Calculated properties

formula & space group & case & method & remark & result \\
\hline
Au$_4$LaRbO$_8$ & #82 & -3.6% isotropic strain within the (001) plane & WC & doubtful & hole effective mass (harmonic mean over directions) 3.447 m0 \\
vacancy-ordered double perovskite HfCs$_2$I$_6$ & - & - & RPBE & doubtful & hole effective mass (harmonic mean over directions) 0.965 m0 \\
Cu$_2$ClBr & #156 & +0.8% isotropic strain within the (0001) plane & GFN1-xTB (tight binding) & - & hole effective mass (harmonic mean over directions) 3.565 m0; ΔE vs. the undeformed cell 0.644 meV/atom; average in-plane normal stress (+ tensile, − compressive) 0.572 GPa \\
TiSiO$_4$ & #5 & - & PW91 & - & hole effective mass (harmonic mean over directions) 1.576 m0 \\